{"formula": "UCd", "sg": "P4/mmm, no. 123", "xc": "optB88-vdW", "net magnetic moment μ [Bohr magnetons per atom]": 0.8}